DFT results

Calculations on Ni₅Na₃O₁₀Br₂ [No. 1] with r²SCAN+rVV10 yield a volume of 14.3 Å³ per atom. With r²SCAN+rVV10, we obtain for LuCsTe₂ [No. 140] a magnetic moment per atom of 0.00 Bohr magnetons per atom. Calculations on NaFe2F6 [P312] with a learned potential, at 300 K with vibrations, on a structure that the potential relaxed and DFT didn't yield a volume at 300 K from a machine-learned potential including vibrational effects of 13.08 Å³ per atom. With r²SCAN+rVV10, we obtain for Ag₂Cs₄F₁₃ [No. 12] a D_calc of 4.67 g cm⁻³, an energy relative to competing phases of 16 meV atom⁻¹ and a cohesion energy of 3.05 eV atom⁻¹.